DFT results

## monoclinic hafnium oxide, carbon substitutional on oxygen (C_O), O site with 3 Hf ligands, mean bond length 2.08 Å, net spin moment 0 μB when the charge is +6 and 1 μB when it is +5
HSE06 results
remark: it has rearranged away from the named sites; one charge is never the lowest (negative U); an unsure charge correction; such energies were too low in their lab check
vertical emission energy if radiative (electron capture at charge +6): 1.31 eV
vertical photoionization energy (electron release from charge +5): 5.14 eV

## diamond cubic silicon, rhenium substitutional (Re_Si), N↑ − N↓ equivalent to 1 μB at q = 0 and 0 μB at q = -1
DD-r2SCAN results
remark: such values missed their lab check
vertical emission energy if radiative (electron capture at charge 0): 0.65 eV
vertical photoionization energy (electron release from charge -1): 0.76 eV
vertical emission energy if radiative (hole capture at charge -1): 0.39 eV
vertical photoionization energy (hole release from charge 0): 0.49 eV